Simulation summary

Ruddlesden-Popper Ba2O4Zr [I4/mmm] by DFT-r2SCAN => lattice thermal conductivity along the a axis at room temperature from the Boltzmann transport equation with r2SCAN 3.92 W/mK, BTE-calculated b-direction phonon thermal conductivity κph at room temperature in r2SCAN 3.92 W/mK, κph ∥ c (300 K, BTE, r2SCAN) 3.03 W/mK, MFP below which phonons contribute 50% of κ_lat at room temperature (r²SCAN, BTE) 12.0 nm, direction-averaged phonon thermal conductivity of the isotopically pure crystal at room temperature from the Boltzmann transport equation with r2SCAN 3.64 W/mK, four-phonon scattering fraction for heat-carrying modes at room temperature from the Boltzmann transport equation with r2SCAN 18.5 %
CuInMgTe3 [C222_1] by the Wannier-Mott model (on r2SCAN's masses and permittivity) => Wannier-Mott exciton binding energy 0.016 eV, Wannier exciton Bohr radius aX 54.0 Å
GaMnNi3 [C2/c], (100) surface by DFT-r2SCAN => work function 4.74 eV
B20 AlPt, (100) surface by DFT-r2SCAN => surface energy σ 1.55 J/m^2
AgFO [P-1] by DFT-HSE06 (remark: or more, without spin-orbit coupling) => maximum effective mass of holes over all directions with the HSE06 hybrid functional 50 mₑ
Ga5P3Te3 [Cm], temperature: 300, grain: 20 by Boltzmann equation in the hybrid HSE06 => average κL at room temperature (HSE06, BTE) 9.62 W/mK, smallest principal value of the HSE06 BTE lattice thermal conductivity tensor at room temperature 8.79 W/mK, κL,max/κL,min at room temperature (HSE06, BTE) 1.22, mode-averaged relative phonon linewidth ⟨Γ/ω⟩ (HSE06 + BTE, 300 K) 0.70 %, wave-like tunneling fraction of κL at room temperature from the Boltzmann transport equation with HSE06 0.90 %, isotropically averaged κph for 20 nm grains at room temperature at the HSE06 level 2.23 W/mK
Sb4Se2Te [R-3m] by r2SCAN+D4 => magnetic moment per atom 0.00 Bohr magnetons per atom
GeNV3 [Cmcm] by DFT-PBEsol => theoretical band-gap energy 0.00 eV
Pd5TlSb [P4/mmm] by DFT-r2SCAN => V/N 17.6 A^3/atom
MoN2Y [P-1] by DFT-HSE06 => theoretical band-gap energy 0.96 eV
GaInMgO4 [P4_122] by r2SCANh => ε_inf 3.57, lowest optical phonon frequency at Γ 96 1/cm, highest optical phonon frequency for q → 0 including the nonanalytic term 721 1/cm
Ca2O4Ti [P4_122] by r2SCANh, of the electrons alone, at long wavelengths => optical anisotropy Δn 0.004, refractive index 1.929
CaAl2Si2-type BaCd2As2 [P-3m1], (10-11) surface by DFT-r2SCAN => ionization energy 3.80 eV
Ca2Fe2N3 [C2/m] by Boltzmann equation in r2SCAN (remark: without scattering by spins) => mean κ_lat at room temperature obtained by solving the phonon Boltzmann equation with r2SCAN force constants 7.83 W/mK, r²SCAN κl,avg at room temperature and grain size d = 50 nm 4.7 W/mK
TeZn [F-43m] by HSE06 with spin-orbit coupling => valley splitting energy at the top of the valence band with the HSE06 hybrid functional 0.000 meV, difference between the minimum direct gap and the fundamental gap (HSE06+SOC) 0.00 eV
Ag2CdS3SeSn [Cm] by DFT-HSE06 => theoretical band-gap energy 1.13 eV